Computed values

rutile-type manganese difluoride, neutral F monovacancy, 24-atom host supercell
functional: r2SCAN meta-GGA
average outward relaxation of the first-neighbor shell around the defect: -0.104 Å
displacement d$_{max}$ of the most displaced host atom: 0.159 Å

α-Bi$_2$SeO$_5$, neutral O monovacancy (site 4 of 6), 32-atom host supercell
functional: PBE+D3(BJ)
average outward relaxation of the first-neighbor shell around the defect: -0.168 Å
displacement d$_{max}$ of the most displaced host atom: 0.458 Å

CdZnSSe (space group P3m1), neutral Se-on-S antisite defect (next to 4 Zn), 32-atom host supercell
functional: DFT (PBE)
average outward relaxation of the first-neighbor shell around the defect: 0.078 Å
displacement d$_{max}$ of the most displaced host atom: 0.092 Å

ZrTiN2 (space group R-3m), neutral Ti-on-Zr antisite, 32-atom cell
functional: DFT (PBEsol)
average outward relaxation of the first-neighbor shell around the defect: -0.061 Å
displacement d$_{max}$ of the most displaced host atom: 0.066 Å

Cu$_2$Mn$_2$AsSb (space group P4mm), neutral As monovacancy, 24-atom host supercell
functional: DFT (PBEsol)
average outward relaxation of the first-neighbor shell around the defect: -0.266 Å
displacement d$_{max}$ of the most displaced host atom: 1.980 Å

CoNiSi$_4$ (space group R-3m), neutral Co-on-Ni antisite defect, 24-atom host supercell
functional: r2SCAN meta-GGA
average outward relaxation of the first-neighbor shell around the defect: -0.027 Å
displacement d$_{max}$ of the most displaced host atom: 0.028 Å

hexagonal lanthanum(III) oxide (space group P-3m1), neutral La monovacancy, 30-atom host supercell
functional: DFT (PBEsol)
average outward relaxation of the first-neighbor shell around the defect: 0.330 Å
displacement d$_{max}$ of the most displaced host atom: 0.895 Å

Li$_2$Fe$_2$PAs (space group P4mm), neutral Fe-on-As antisite defect, 24-atom host supercell
functional: DFT (PBEsol)
average outward relaxation of the first-neighbor shell around the defect: -0.004 Å
displacement d$_{max}$ of the most displaced host atom: 0.040 Å